Task: estimate the PBEsol on r2SCAN geometries result for the model's 6 W atoms bonded to eight W and two O in the electrode in a stack of W(110)–amorphous Al2O3–W(110) junction with O added at an areal density of 6.2 nm⁻² (remark: atoms' shifts narrowly missed their lab check; one small model of the interface; the stack has a lower, rebuilt form).
Answer: average initial-state shift of the tungsten 4f binding energy with respect to its mean value inside the electrode 0.46 eV, minimum initial-state ΔE_B(W 4f) relative to the mean E_B inside the electrode 0.20 eV and maximum initial-state ΔE_B(W 4f) relative to the mean E_B inside the electrode 0.58 eV

Task: estimate the ωB97X-D3(BJ) result for gaseous nPrSH⁻ (doublet, in loosely held pieces, anion of: 1-propanethiol) (remark: the ion is at best metastable).
Answer: vibrational zero-point energy 2.604 eV

Task: estimate the ωB97M-V//ωB97X-D3(BJ) result for the gas-phase dissociation AlH(nPr) → Al(nPr) + H (remark: not checked against measurements).
Answer: energy required to break the bond at T = 0 K 1.90 eV

Q: What does r2SCAN+rVV10 give for an inhibitor layer of CF3C2H4SH (bound by CF3C2H4SH + NH2* → C3H4SF3* + NH3) on amorphous Si3N4 with 4.3 NH2 and 4.3 NH per nm² (1.16 nm² cell, 0.9 molecules per nm²) (remark: one patch of a glass that a learned potential made; the slab has a lower form; this layer may not form)?
A: The E_HOMO − E_vac of the slab is -5.07 eV and the conduction-band edge of the slab with respect to the vacuum level is -1.11 eV.

Q: What does PBEsol give for a rutile TiO2 supercell (12 formula units) containing 1 oxygen vacancy and 1 Ba substituting for Ti (most stable configuration found, fully relaxed cell, P1 symmetry, parent rutile axes a ≤ b, monodomain response at 0 K and fixed strain) (remark: the same calculation in r2SCAN+rVV10 missed its lab check; the rutile cell is probably only metastable; the rutile cell is partly reconstructed; the rutile cell can't hold a distortion that may lower it; the field probably drives it into or near another form; the cell is polar, so this may be a frozen ferroelectric's response; undoped rutile TiO2 comes out much too soft)?
A: The ε_r along c between E = −1 and +1 MV/cm is 188, the field-induced polarization at 1 MV/cm along c (stiffer field polarity) is 10.85 μC/cm2, the charged energy density at 1 MV/cm along c, in the less polarisable sense is 5.70 J/cm³, the ΔP_c at 1 MV/cm (E ∥ c, softer sense) is 22.19 μC/cm2 and the stored energy density at 1 MV/cm along c (softer field polarity) is 11.47 J/cm³.

Q: What does rev-vdW-DF2//r2SCAN+rVV10 give for the reaction Ge2H6(g) → Ge2H5* + H* (dissociative adsorption) at two bonded surface atoms (bare Si and bare Si) on otherwise H-saturated Si(110) (surface supercell of 1.25 nm²) (remark: r2SCAN+rVV10 missed its lab check on barriers; other bonds change too; the product isn't quite the equation's)?
A: The activation energy for the back reaction is 1.12 eV.

Q: What does PBEsol give for wurtzite AlN with Ca on 6.25% of the cation sites and compensating vacancies on 2.08% of the N sites (stress-free, one quasi-random Al45Ca3N47 cell) (remark: the same calculation in r2SCAN+rVV10 missed its lab check)?
A: The ε_∞ perpendicular to c is 4.80 and the high-frequency dielectric constant parallel to the c axis is 5.05.

Task: estimate the r2SCAN-D4//ωB97X-D3(BJ) result for the reactant complex of the gas-phase ligand exchange Si(CH3)3(N(CH3)2) + BH3 → SiH(CH3)2(N(CH3)2) + BH2CH3 (singlet state) (remark: not checked against measurements).
Answer: relative enthalpy at 298 K (vs. separated reactants) -145.0 kJ/mol

Task: estimate the scalar-relativistic Hartree-Fock result for an isolated Ca⁰–In⁰ atom pair (lowest-energy state found, with respect to the isolated atoms) (remark: not checked against measurements).
Answer: two-body interaction energy at 2 Å separation 5.603 eV, two-body interaction energy at 2.2 Å separation 2.990 eV, two-body interaction energy at 2.4 Å separation 1.532 eV, two-body interaction energy at 2.6 Å separation 0.763 eV and two-body interaction energy at 2.8 Å separation 0.192 eV

Task: estimate the B2GP-PLYP-D3(BJ)//ωB97X-D3(BJ) result for gaseous BCl(OH) (name: chloro(hydroxo)boron) (remark: not checked against measurements).
Answer: vertical ionisation energy (VIE) 8.68 eV, first adiabatic ionization energy 7.03 eV, EA_vert 0.41 eV, adiabatic electron affinity (anion is a weakly bound complex of fragments) 1.91 eV and vertical detachment energy of the anion (weakly bound fragments) 4.54 eV

Task: estimate the RPBE//r2SCAN+rVV10 result for the reaction Si3H8(g) → SiH(SiH3)2* + H* (dissociative adsorption; SiH(SiH3)2 goes to the Ge atom and H to the Si atom) at the two atoms of one dimer (bare Si and bare Ge) on otherwise H-passivated Si(001)-2×1 surface (surface supercell of 2.36 nm²) (remark: r2SCAN+rVV10 missed its lab check on barriers).
Answer: activation energy with respect to the adsorbed reactant 0.27 eV, apparent activation energy (TS relative to the separated reactants) 0.41 eV, activation energy for the back reaction 1.73 eV and max(E_j − E_i) over all states i and later states j of the reaction path 0.41 eV

Task: estimate the LAK on r2SCAN geometries result for an O atom (bonded to 2 Ga and 1 Zn; 1.96 Å from the defect) at interstitial H (charge -1; as a hydroxyl; nearest metals Ga at 2.5 Å, Ga at 2.7 Å, In at 2.7 Å, Ga at 3.3 Å and Zn at 3.3 Å) in low-density amorphous InGaZnO4 (5.24 g/cm³) (remark: such values missed their lab check; a learned potential made the glass; metals trap two of the electrons, and in HSE06 such forms are almost never as stable as charge +1; includes a lasting rearrangement of the glass).
Answer: ¹⁷O quadrupole coupling constant (C_Q) -3.54 MHz

Q: What does HSE06 give for Ti_i in alpha-Al2O3 (remark: the guest may have taken a host atom's site)?
A: The nearest-neighbor Ti-O distance (charge state +4) is 1.80 angstrom and the nearest-neighbor Ti-O distance (charge state +3) is 1.90 angstrom.

Q: What does rev-vdW-DF2 give for NO on Al-terminated Al3Ti(110)?
A: The shortest interfacial N–Al bond, adsorbate N to surface Al is 1.90 angstrom, the shortest interfacial N–Ti bond, adsorbate N to surface Ti is 2.06 angstrom, the shortest interfacial O–Al bond, adsorbate O to surface Al is 1.88 angstrom, the shortest interfacial O–Ti bond, adsorbate O to surface Ti is 2.09 angstrom and the d(N–O) in the adsorbate is 1.47 angstrom.

Task: estimate the transition-state theory on r2SCAN+rVV10 result for the reaction BuSH → SBu* + H* (by S-H scission, opening one of the surface's Si-O bonds; BuSH = butanethiol) on non-crystalline SiO2 with 4.1 surface OH groups per square nanometer (1.45 nm² slab cell, gas phase at 10 Pa) (remark: this method missed its lab check on sticking probabilities; a lower path may exist; one patch of a glass that a learned potential made; the product can fall back, so it assumes a further step that takes 1 s; the slab has a lower form; with estimated vibrations).
Answer: log10 of the net rate per site in s⁻¹ at 150 °C, for this reaction in the absence of competing ones -11.5, log10 of the net rate per site in s⁻¹ at 250 °C, for this reaction in the absence of competing ones -12.1, log10 of the net rate per site in s⁻¹ at 350 °C, for this reaction in the absence of competing ones -12.5 and log10 of the net rate per site in s⁻¹ at 450 °C, for this reaction in the absence of competing ones -12.7

Task: estimate the transition-state theory on rev-vdW-DF2//r2SCAN+rVV10 result for acetic acid adsorbed on native oxide of tungsten, modeled as amorphous WO3 with 4.1 OH per nm² (1.46 nm² slab cell, gas phase at 10 Pa) (remark: not checked against measurements; one patch of a glass that a learned potential made).
Answer: log10 of the equilibrium fractional coverage of the molecular (non-dissociated) precursor state at 250 °C, ignoring its reactions -4.1

Q: What does a mean-field microkinetic model on optB88-vdW//rev-vdW-DF2 (worse than guessing on published processes) give for thermal ALD of Mo on Mo(110) from Mo((CH3)3CN)2Cl2, then O2, then CH3OH (doses: 10 Pa for 2 s then 100 Pa for 10 s then 100 Pa for 10 s, with 5 s purges) (remark: this model missed its lab check; the model has no sink for the precursor's carbon, so any that stays limits growth; saturation is unsure, as dense layers rebuild the surface; no growth of Mo, with solid MoO2 favoured; that may be false, as this functional puts deposition too far uphill)?
A: The net Mo deposition per ALD cycle at 100 °C is 0.00 atoms/nm², the net Mo deposition per ALD cycle at 300 °C is 0.00 atoms/nm² and the net Mo deposition per ALD cycle at 400 °C is 0.00 atoms/nm².

Task: estimate the B3LYP-D4/C-PCM with no outer waters result for aqueous [Al(C2H3O2)2(H2O)4]⁺ (octahedral, singlet, ligand bound by 2 carboxyl O; ligand, in any protonation state: acetate).
Answer: length of the bond between Al and the carboxyl O of the ligand 1.851 angstrom, shortest Al–O(aqua) bond length 1.927 angstrom and length of the longest aluminum–water bond 1.956 angstrom

Task: estimate the B2GP-PLYP-D3(BJ)//ωB97X-D3(BJ) result for the gas-phase dissociative electron attachment e⁻ + ScH(OMe)2 → ScH(OMe)⁻ + OCH3 (remark: not checked against measurements).
Answer: thermodynamic threshold (T = 0 K) 4.53 eV

Task: estimate the r2SCAN on r2SCAN+rVV10 geometries result for the reaction Si-CH3 + HCl → Si-Cl + CH4 of one molecule with one Si-CH3 bond in hydrogenated amorphous silicon carbonitride (a-SiCN:H, 39 at.% H, Si36N22C28H54 cell) (at the bond site of the lowest-energy saddle point identified) (remark: barely checked against measurements; the glass is a bond-switching model; probably about 0.2 eV too low, to judge by coupled cluster on molecules; a higher saddle may lie on the way).
Answer: ΔE‡ relative to the molecule's lowest minimum beside the bond 0.86 eV

Q: What does optB88-vdW//rev-vdW-DF2 give for Ta(NH2)/ε-TaN(10-11) (N-terminated surface) (remark: the same calculation in rev-vdW-DF2 missed its lab check)?
A: The formation energy referenced to solid Ta and gas-phase NH3 and H2 is -0.64 eV.

Q: What does LDA give for magnesium and tantalum co-doped AlN, hexagonal BN-like polymorph with planarity enforced, 25% and 12.5% of cation sites respectively (ε_xx = ε_yy = +3% referred to the wurtzite phase's (0001) plane, one SQS realization, Al30Mg12Ta6N48) (remark: not checked against measurements)?
A: The relative energy (wurtzite film = 0) is 18.8 meV per formula unit.

Q: What does binary-encounter-Bethe (BEB) theory on Hartree-Fock orbitals with an ωB97M-V threshold give for gaseous TeHCl (name: chlorohydridotellurium) (remark: not checked against measurements)?
A: The total ionisation cross section σ_ion for 10 eV electrons is 0.280 Å², the total ionisation cross section σ_ion for 12 eV electrons is 0.824 Å², the total ionisation cross section σ_ion for 15 eV electrons is 2.12 Å², the total ionisation cross section σ_ion for 20 eV electrons is 4.36 Å², the total ionisation cross section σ_ion for 30 eV electrons is 6.94 Å² and the total ionisation cross section σ_ion for 50 eV electrons is 8.57 Å².

Task: estimate the optB88-vdW//rev-vdW-DF2 result for *HCN → *CN + *H over Rh(211) (remark: the same calculation in rev-vdW-DF2 missed its lab check).
Answer: activation energy from the adsorbed reactant 0.41 eV and E_TS − E(gas-phase reactant) -1.65 eV

Q: What does ωB97M-V/C-PCM//B3LYP-D4 give for the SiH2(OH)–OSiH3 + F⁻ reaction in water (Si–O cleavage, cluster model of HSQ) (explicit solvation by 3 further H2O, 1 mol dm⁻³ etchant, by an associative mechanism) (remark: this method missed its lab check; the change with temperature is unreliable; rough, as its top isn't a saddle)?
A: The log10 of the Eyring rate constant per bond (s⁻¹) at 80 °C and 1 M etchant is 2.8.

Task: estimate the r2SCAN+rVV10 result for SiH2Cl2* on bixbyite In2O3(111) fluorinated with 3.4 bridging F per nm² (non-dissociative adsorption, θ = 0.56 nm⁻²) (remark: not checked against measurements; partly dissociated, with a bond stretched by over 18%; at best metastable, as a reacted form is lower in r2SCAN+rVV10; a bond of the surface opens).
Answer: E_ads (negative for stable adsorption) -1.50 eV

Task: estimate the r2SCAN+rVV10 result for Al0.67Sc0.33N (wurtzite), Ga content 8.33% of cation sites ((0001) film, biaxial strain ε = 0%, one quasi-random cation arrangement in an Al28Sc16Ga4N48 cell).
Answer: effective coordination number around Al 4.0, average bond length l_av of Al 1.907 angstrom, effective coordination number around Sc 4.0, average bond length l_av of Sc 2.074 angstrom, effective coordination number around Ga 4.0 and average bond length l_av of Ga 1.959 angstrom

Task: estimate the PBE0-D3(BJ)//ωB97X-D3(BJ) result for the gas-phase dissociative electron attachment e⁻ + RuCpMe(CO) → RuCp(CO)⁻ + CH3 (remark: not checked against measurements).
Answer: thermodynamic threshold (T = 0 K) 1.24 eV

Q: What does transition-state theory on HSE06-D3(BJ)//r2SCAN+rVV10 give for the reaction O-H* + Ru(EtCp)2 → O-Ru(EtCp)* + EtCpH (Ru(EtCp)2 = bis(ethylcyclopentadienyl)ruthenium) at a full inhibitor layer of bis(dimethylamino)dimethylsilane (bound by SiMe2(NMe2)2 + H* → SiC4H12N* + C2H7N; 3.1 per nm²) on amorphous Ta2O5 with 4.7 OH per nm² (1.27 nm² cell, gas at 10 Pa) (remark: not checked against measurements; from a constrained structure, not a true saddle; one patch of a glass that a learned potential made; the slab has a lower form; with estimated vibrations)?
A: The lg(k/s⁻¹) for the reaction starting from the adsorbed state, 250 °C is -52.0.

Q: What does r2SCAN+rVV10 give for the reaction SiMe2(NMe2)2 → C6H17N2Si* + H* (by C-H scission; SiMe2(NMe2)2 = bis(dimethylamino)dimethylsilane) on clean Cu(111) surface (supercell area of 0.88 nm²) (remark: not checked against measurements)?
A: The reaction energy from the separated reactants to the adsorbed products, with the surface annealed is -0.47 eV.

Task: estimate the HSE06 ΔSCF result for a Si atom (bonded to 1 H at 1.48 Å, 1 O at 1.66 Å and 2 Si at 2.31 to 2.33 Å; 0.6 Å into the Si from the Si/SiO2 interface at the channel's upper face) in a stack of HfO2 on Si(001) with an interfacial SiO2 layer (remark: atoms' shifts narrowly missed their lab check; one small model of the interface; the frozen core made Si's shifts 12% too large in test molecules).
Answer: ΔE_B(Si 2p) referenced to the average line position inside the silicon 0.95 eV

Task: estimate the rev-vdW-DF2//r2SCAN+rVV10 result for the removal of one surface atom as HfCl4(g) on amorphous HfO2 with an initial OH coverage of 6.7 nm⁻², after substitution of 5.0 OH/nm² by Cl (cell area 1.20 nm²) (remark: not checked against measurements; a rebuilt layer, which a real surface needn't reach; an upper bound; one patch of a glass that a learned potential made).
Answer: minimum removal energy over the sites sampled, any ligands coming from the surface 6.38 eV